First-principles data

| Formula | Space group | System | Theory | Remark | Result |
|---|---|---|---|---|---|
| titanium monosilicide | Pnma, no. 62 | Si lattice sites left vacant at random, 12.0 per 100 lattice sites, or 24% of the Si sites | PBEsol | the lattice partly rebuilt itself on relaxing; a cell changed shape, which a film might not allow; not fully relaxed | typical nearest-neighbor distance d(Si–Si) 2.36 Å; typical shortest Si–Ti distance for each Si atom 2.50 Å; typical nearest-neighbor distance d(Ti–Ti) 2.99 Å |
| Ru2 Si1 | Pnma, no. 62 | antisite mixing between the sublattices, long-range order parameter 0.74, where 1 is ordered and 0 random | PBEsol | - | typical nearest-neighbor distance d(Si–Si) 2.74 Å; typical shortest Si–Ru distance for each Si atom 2.40 Å; typical nearest-neighbor distance d(Ru–Ru) 2.60 Å |
| pentatitanium trisilicide | P63/mcm, no. 193 | Si lattice sites left vacant at random, 6.2 per 100 lattice sites, or 17% of the Si sites | PBEsol | - | typical nearest-neighbor distance d(Si–Si) 2.93 Å; typical shortest Si–Ti distance for each Si atom 2.52 Å; typical nearest-neighbor distance d(Ti–Ti) 2.93 Å |
| iridium monosilicide | Pnma, no. 62 | Si lattice sites left vacant at random, 3.0 per 100 lattice sites, or 6% of the Si sites | PBEsol | a cell changed shape, which a film might not allow | typical nearest-neighbor distance d(Si–Si) 2.66 Å; typical shortest Si–Ir distance for each Si atom 2.40 Å; typical nearest-neighbor distance d(Ir–Ir) 2.86 Å |
| amorphous Mo5Si3 | - | melt-quenched | PBEsol | a learned potential made the glass | typical d_NN(Si–Si) 2.55 Å; typical d(Si–nearest Mo) 2.46 Å; typical d_NN(Mo–Mo) 2.64 Å |
| TaC | Fm-3m | randomly placed Si atoms on Ta sites, 2.9 per 100 lattice sites, or 6% of the Ta sites | PBEsol | - | typical nearest-neighbor distance d(Si–Si) 4.72 Å; typical shortest Si–Ta distance for each Si atom 3.11 Å; typical shortest Si–C distance for each Si atom 2.07 Å; typical nearest-neighbor distance d(Ta–Ta) 3.11 Å; typical shortest Ta–C distance for each Ta atom 2.20 Å; typical nearest-neighbor distance d(C–C) 3.12 Å |
| TiN | Fm-3m | randomly placed Si atoms on Ti sites, 5.8 per 100 lattice sites, or 12% of the Ti sites | PBEsol | - | typical nearest-neighbor distance d(Si–Si) 2.91 Å; typical shortest Si–Ti distance for each Si atom 2.95 Å; typical shortest Si–N distance for each Si atom 1.89 Å; typical nearest-neighbor distance d(Ti–Ti) 2.90 Å; typical shortest Ti–N distance for each Ti atom 2.07 Å; typical nearest-neighbor distance d(N–N) 2.80 Å |
| trichromium silicide | Pm-3n, no. 223 | Si lattice sites left vacant at random, 6.2 per 100 lattice sites, or 25% of the Si sites | PBEsol | - | typical nearest-neighbor distance d(Si–Si) 3.78 Å; typical shortest Si–Cr distance for each Si atom 2.46 Å; typical nearest-neighbor distance d(Cr–Cr) 2.18 Å |